{"compound": "cubic Ca4Ag16Bi3Sb", "space_group": "P-43m", "method": "HSE06", "mixing energy relative to CaAg4Bi and CaAg4Sb in the F-43m structure [meV per atom]": -1.105}